First-principles data

HISS gives NbRuIrCo (space group Pmmm) (at 6 GPa) a theoretical bandgap of 0.00 eV. As measured, unstrained SiO2 (phase not stated) has a band gap of 9.0 eV (300 K). mBEEF gives β-cristobalite SiO2 (space group I-42d) (+1% uniaxial strain along [110]) a theoretical bandgap of 6.33 eV. HSE06 gives AlCu2Ba (space group R-3m, no. 166) (+0.75% strain applied along the [0001] axis) a theoretical bandgap of 0.00 eV. WC gives Co3Fe2Ge (space group P-3m1, no. 164) (-2% strain applied along the [0001] axis) a theoretical bandgap of 0.00 eV.